DFT results

Compound; Space group; Case; Method; Result
Ru4Zn2SnGe; P4/mmm; neutral Zn-on-Ge antisite defect, 32 atoms per supercell; rev-vdW-DF2; electronic density of states near the Fermi level (within about 0.4 eV) 0.974 states/eV per atom
Zr4TeSSe6; Pm; -; rev-vdW-DF2; formation enthalpy -1.34 eV/atom
Mg2Co4As3P; Amm2; -; PBEsol+SOC; "electronic density of states near the Fermi level (within about 0.4 eV) 0.588 states/eV per atom; maximum atom-resolved spin moment 0.448 μB; maximum absolute local orbital moment 0.029 μB; ΔE_mix vs. I4/mmm MgCo2P2 and I4/mmm MgCo2As2 8.069 meV atom⁻¹"
ordered Ba0.5Sr0.25Ca0.25; P4mm; (110) face, 6.8 Å slab; WC; WF 1.05 eV